{"compound": "SnSSe", "system": "2D form", "method": "HSE", "remark": "doubtful", "E_vac − E_CBM [eV]": 4.90}
{"compound": "ordered Mg0.25Zn0.125Cd0.625O", "space_group": "Cm, No. 8", "method": "GGA-PBEsol", "directionally averaged hole effective mass (harmonic mean) [m_0]": 0.426, "excess enthalpy over a mechanical mixture of Cmc21 MgZn3O4 and Cmc21 MgCd3O4 [meV per atom]": 5.556}
{"compound": "magnesium gallium antimonide (Mg6GaSb)", "space_group": "Pmm2, No. 25", "method": "GGA-PBE", "electronic DOS in a window of about ±0.4 eV centered on the Fermi energy [states/eV per atom]": 0.425}
{"compound": "ordered TiSe0.5S0.5", "space_group": "Imm2, No. 44", "system": "Te_Se defect, Te doping level: 12.5%", "method": "GFN1-xTB (tight binding)", "electronic DOS in a window of about ±0.4 eV centered on the Fermi energy [states/eV per atom]": 3.299}
{"compound": "GeBi2Se4", "space_group": "R3m, No. 160", "system": "V_Bi^× defect (site 2 of 2), calculated in a cell of 28 atoms", "method": "r2SCAN+rVV10", "average nearest-neighbor outward relaxation at the defect site [Å]": 0.064, "maximum displacement of a host atom from its unrelaxed position [Å]": 0.488}
{"compound": "cubic K3Sb", "space_group": "Fm-3m", "system": "(110) surface, 8.7 Å film", "method": "optB88-vdW", "remark": "doubtful: it includes the strain energy of another functional's geometry", "E_surf [J/m2]": 0.46}
{"compound": "CsKNaScF6", "space_group": "Pmmm", "method": "PET-MAD-S 1.6 (machine-learned potential)", "mean atomic volume [Å³/atom]": 16.2}
{"compound": "ordered CuIn0.5Ga0.5O2", "space_group": "P-3m1, No. 164", "system": "V_In^× defect, calculated in a cell of 32 atoms", "method": "HSE", "computed E_gap (HOMO-LUMO) [eV]": 0.000, "cell spin magnetic moment [Bohr magnetons]": 3, "maximum site-projected spin moment [Bohr magnetons]": 0.293}
{"compound": "HfZrVTe6", "space_group": "Cm", "system": "sheet, 1 layer", "method": "PBE+D3(BJ)", "formation enthalpy [eV/atom]": -0.49}
{"compound": "hexagonal diamond Si(10-10) surface", "system": "10.0 Å layer with hydrogen surface passivation", "method": "BLYP", "E_vac − E_CBM [eV]": 3.43}
{"compound": "CsCl-type LiPd", "space_group": "Pm-3m", "system": "(110) surface, 10.4 Å film", "method": "r²SCAN", "remark": "doubtful: it includes the strain energy of another functional's geometry", "E_surf [J/m2]": 1.10}
{"compound": "Cs2HfCl6", "space_group": "Fm-3m", "method": "GGA-PBE", "mean atomic volume [Å³/atom]": 34.6}